Calculated properties

Task: estimate the r2SCAN+rVV10 result for Rb3Sr2NpSe6 (space group C2/m).
Answer: electron DOS effective mass 5.3 m_0, conduction-band effective DOS at 300 K 3e+20 cm⁻³, energy distance to the next-lowest conduction band with the same spin orientation 0.01 eV, effective mass (holes) 5.7 m_0, hole DOS mass mdh 7.7 m_0 and valence band effective density of states Nv at 300 K 5.4e+20 cm⁻³

Task: estimate the r2SCAN result for the Mg-Cu-In compound MgCuIn₂ (space group Cmcm, No. 63).
Answer: modulus of rigidity (G) 27.6 GPa, elastic modulus 72.8 GPa, Poisson ratio 0.32, ρ_calc 6.56 g/cm3, modulus of hydrostatic compression 66.7 GPa and A^U 0.96